DFT results

* reaction Rh(acac)(CO)2* → Rh(acac)(CO)* + CO* on Rh(211) precovered with 7.3 CO per nm², 1.78 nm² cell, acac: acetylacetonate: RPBE//rev-vdW-DF2 (remark: the reactant is unbound in this method, so this means little) energy barrier for the surface reaction from the adsorbed initial state 0.07 eV